Simulation summary

Compound & Functional & Remark & Result \\
\hline
3C-Ag(100)/stannite-type Cu2CdGeTe4(001) interface & r2SCAN+rVV10 with HSE06 band edges & this method failed a lab check: a barrier's change between two metals on one substrate & electron barrier 0.131 eV; hole barrier 0.394 eV \\
monoclinic MoO2(100)/orthorhombic Li2PdO2(001) interface & r2SCAN+rVV10 with HSE06 band edges & this method failed a lab check: a barrier's change between two metals on one substrate & electron barrier 1.06 eV; hole barrier 2.19 eV \\
interface between Sb(0001) and BiOCl(001) (matlockite type) & r2SCAN+rVV10 with HSE06 band edges & - & electron barrier 0.162 eV \\
I4/m Ti5Te4(110) on Fm-3m NaI(100) & r2SCAN+rVV10 with HSE06 band edges & this method failed a lab check: a barrier's change between two metals on one substrate & electron barrier 1.92 eV; hole barrier 2.54 eV \\
Tm on InAlAs2(110) & r2SCAN with HSE06 band edges & this method failed a lab check: a barrier's change between two contacts on one III–V crystal; this method failed a lab check: a barrier's change between two nitrides or other such compounds on Si or Ge; 4f levels left out & electron barrier 0.290 eV; hole barrier 1.07 eV \\
face-centered cubic Al(100)/tetragonal SrMoO4(001) interface & r2SCAN+rVV10 with HSE06 band edges & this method failed a lab check: a barrier's change between two metals on one substrate & electron barrier 0.450 eV; hole barrier 4.73 eV \\
α-Ga(111)/γ-KNO3(11-20) interface & r2SCAN+rVV10 with HSE06 band edges & this method failed a lab check: a barrier's change between two metals on one substrate & electron barrier 0.674 eV; hole barrier 4.38 eV \\
face-centered cubic Ac(110)/tetragonal Ga2AsP(100) [zincblende (110)] interface, lattice match 4 & r2SCAN+rVV10 with HSE06 band edges & this method failed a lab check: a barrier's change between two metals on one substrate & electron barrier 0.893 eV; hole barrier 0.866 eV \\
interface between Cu3Au(111) and YAlO3(100) (orthorhombic perovskite type) & r2SCAN+rVV10 with HSE06 band edges & - & electron barrier 3.63 eV \\
face-centered cubic Pt(111)/rhombohedral Al2O3(0001) interface & r2SCAN+rVV10 with HSE06 band edges & this method failed a lab check: a barrier's change between two metals on one substrate & electron barrier 4.92 eV; hole barrier 3.28 eV \\
interface between Ta(110) and LaAlO3(10−14) (rhombohedral perovskite type) & r2SCAN+rVV10 with HSE06 band edges & - & electron barrier 1.04 eV \\
P4/mmm FePt(100) on F-43m YNiBi(110) & r2SCAN+rVV10 with HSE06 band edges & this method failed a lab check: a barrier's change between two metals on one substrate & electron barrier 0.261 eV; hole barrier -0.0416 eV \\